bare amorphous InGaZnO4, band of the rock of CH3 bonded to two Zn (mixed with the motion of the slab's own bonds; the lower in wavenumber of 2 such; one mode per cell) at the reacting site after the step AlMe2* → AlMe* + Me* (earlier: AlMe3 monomer dissociates at its bond to Me), 1.2 nm² cell / rev-vdW-DF2 (remark: such values missed their lab check in r2SCAN+rVV10; one small patch, and a learned potential made the glass; the product may have lower forms) / harmonic wavenumber 592 cm-1
otherwise H-covered Si(001)-2×1, band of the Si-H stretch of SiH3 bonded to Si (mixed with the Si-H stretch of SiH3 bonded to C; one mode per cell) at the reacting site after the step Si2H6(g) → SiH3* + SiH3* (at the two atoms of one dimer (bare Si and bare C)), 2.4 nm² cell / r2SCAN+rVV10 (remark: the product may have lower forms) / harmonic wavenumber 2203 cm-1 / anharmonic wavenumber (Morse estimate) 2126 cm-1 / harmonic wavenumber with D in place of H 1588 cm-1
α-cristobalite SiO₂(101) slab bearing 4.9 single silanols (≡Si-OH) per square nanometer of surface, band of the skeletal bend at CH bonded to two C and Hf (mixed with the skeletal bend at C bonded to three C and Hf; Hf-C stretch of CH bonded to two C and Hf; the 3rd highest in wavenumber of 3 such; one mode per cell) at the reacting site after the step O-H* + Hf(MeCp)2Me(OMe) → O-Hf(MeCp)Me(OMe)* + MeCpH, 1.6 nm² supercell / rev-vdW-DF2 (remark: such values missed their lab check in r2SCAN+rVV10; the product may have lower forms) / harmonic wavenumber 343 cm-1
A-type lanthanum oxide, complex of interstitial H and a native O interstitial (Hᵢ–Oᵢ), charge -1, at a 6-fold site of O, C2h symmetry, local vibrational mode: the 4th highest of 5 / DFT (r2SCAN) (remark: its lab check passed, but had no case like this; the structure may be metastable in r2SCAN) / harmonic wavenumber 777 cm-1 / harmonic wavenumber (¹⁸O in place of ¹⁶O at the defect's O) 755 cm-1 / harmonic wavenumber (¹⁸O in place of ¹⁶O at an O 1.17 Å from the defect's H) 755 cm-1
monoclinic zirconia (#14), complex of Hf substituting for Zr and Si substituting for Zr (Hf(Zr)–Si(Zr)), charge 0, C1 symmetry, local vibrational mode: the 2nd highest of 3 / DFT (r2SCAN) (remark: its lab check passed, but had no case like this; the structure may be metastable in r2SCAN; may lie within the host's longitudinal optical band) / harmonic wavenumber 854 cm-1 / harmonic wavenumber (³⁰Si in place of ²⁸Si at the defect's Si) 850 cm-1
2H-molybdenum disulfide (#194), complex of F substituting for S and O substituting for S (F(S)–O(S)), 2H polytype, at the measured lattice, charge 0, Cs symmetry, local vibrational mode: the 2nd highest of 4 / DFT (PBEsol) / harmonic wavenumber 505 cm-1
pristine Ir(111), band of the symmetric Ir-N stretch of N bonded to two C and two Ir (mixed with the motion of the slab's own bonds; one mode per cell) at the reacting site before the step NMe2* + H* → HNMe2 (earlier: HNMe2 dissociates at a bond to H), 1.0 nm² supercell / rev-vdW-DF2 (remark: such values missed their lab check in r2SCAN+rVV10) / harmonic wavenumber 306 cm-1
H-passivated Ge(111) surface with one H bonded to each top-layer Ge, gain peak (mostly the symmetric C-H stretch of CH3 bonded to N) in the infrared difference spectrum (after less before, reacting groups only, field normal to the surface, 20 cm-1 line width) of the step Ge-H* + Hf(NMe2)4 → Ge-Hf(NMe2)3* + HNMe2, 1.2 nm² supercell / r2SCAN+rVV10 (remark: the product may have lower forms) / harmonic wavenumber 2953 cm-1
polar orthorhombic hafnium oxide (#29), complex of N substituting for O and interstitial H (N(O)–Hᵢ), charge +2, at a 3-fold site of O, C1 symmetry, local vibrational mode: the highest of 4, mainly a stretch of N-H / RPBE at r2SCAN's lattice / harmonic wavenumber 3357 cm-1
GaN (gallium nitride), complex of Cd substituting for Ga and interstitial F (Cd(Ga)–Fᵢ), charge -1, C1 but nearly Cs symmetry, local vibrational mode: the 3rd highest of 8, mostly of atoms other than the defect's F / RPBE at r2SCAN's lattice (remark: may lie within the host's longitudinal optical band) / harmonic wavenumber 770 cm-1
pristine Ru(0001), band of the rock of CH2 bonded to C and Zn (one mode per cell) at the reacting site after the step ZnEt2 → ZnEt* + Et*, 1.0 nm² supercell / DFT (PBEsol) (remark: such values missed their lab check in r2SCAN+rVV10; the product may have lower forms) / harmonic wavenumber 580 cm-1
NH₂/NH-terminated β-Si₃N₄(0001) (6.0 NH₂ nm⁻², 6.0 NH nm⁻²), band of the wag of NH2 bonded to Hf (mixed with the torsion of NH2 bonded to Hf; the lower in wavenumber of 2 such; one mode per cell) at the reacting site after the step N-Hf(NH2)(NMe2)2* + NH3 → N-Hf(NH2)2(NMe2)* + HNMe2 (earlier: Hf(NMe2)4 binds at N-H and loses NMe2 as HNMe2, then NH3 replaces the grafted group's NMe2 with NH2, releasing HNMe2), 1.5 nm² supercell / rev-vdW-DF2 (remark: such values missed their lab check in r2SCAN+rVV10; the product may have lower forms; less sure, as it couples to atoms that were held) / harmonic wavenumber 373 cm-1
bare Mo(110), band of the C-H stretch of CH2 bonded to C and two Mo (the higher in wavenumber of 2 such; one mode per cell) at the reacting site after the step Et* → CH2=CH2* + H* (earlier: Et is adsorbed alone), 1.1 nm² cell / DFT (PBEsol) (remark: such values missed their lab check in r2SCAN+rVV10; the product may have lower forms) / harmonic wavenumber 3018 cm-1
(101̄0) surface of AlN with one NH₂ group bonded to each outermost aluminum and one hydrogen atom to each outermost nitrogen, band of the symmetric N-H stretch of weakly hydrogen-bonded NH2 bonded to Al (2 modes per cell) at the reacting site after the step N-H* + N-Hf(NH2)3* → (N)2Hf(NH2)2* + NH3 (earlier: HfCl4 binds at N-H and loses Cl as HCl, then NH3 replaces the grafted group's Cl with NH2, releasing HCl (three times)), 0.9 nm² supercell / DFT (PBEsol) (remark: the product may have lower forms) / harmonic wavenumber (intensity-weighted mean) 3372 cm-1
ZnSe (zinc selenide), Li substituting for Zn (Li(Zn)), charge -1, Td symmetry, local vibrational mode: the only one, 3-fold degenerate / DFT (r2SCAN) / harmonic wavenumber 382 cm-1 / harmonic wavenumber (64-site cell, one k-point) 400 cm-1 / harmonic wavenumber (⁶Li in place of ⁷Li at the defect's Li) 411 cm-1
alpha-alumina, complex of C substituting for Al and C substituting for Al (C(Al)–C(Al)), charge +4, Ci symmetry, local vibrational mode: the 3rd highest of 6, shared by the defect's C and C / HSE06 at r2SCAN's lattice (remark: its lab check passed, but had no case like this) / harmonic wavenumber 1352 cm-1